Simulation summary

We ran r2SCAN+rVV10 on the reaction O-H* + O-Sn(iPr)(NMe2)2* → (O)2Sn(iPr)(NMe2)* + HNMe2 (later ligand exchange; following O-H* + Sn(iPr)(NMe2)3 → O-Sn(iPr)(NMe2)2* + HNMe2; the grafted Sn is bonded to one O of the surface) on hydroxylated rutile SnO$_2$(110) with 4.7 terminal and 4.7 bridging OH groups per nm² (surface supercell of 1.29 nm²) (remark: sensitive to the slab's thickness) and found that its length of the newly formed Sn-O bond in the product is 2.08 Å.